Simulation summary

Task: estimate the HSE06 hybrid DFT result for O on As's site with added H near the interface of Al2O3 on As-terminated In0.5Ga0.5As(001) (4.4 Å into the In0.5Ga0.5As from interface 1, the upper As-terminated (001) face of In0.5Ga0.5As against Al2O3) (remark: one site in one model; a metastable level; its depth differs with its charge; this method missed its lab check).
Answer: transition level above valence band of In0.5Ga0.5As (+2/+1) 0.29 eV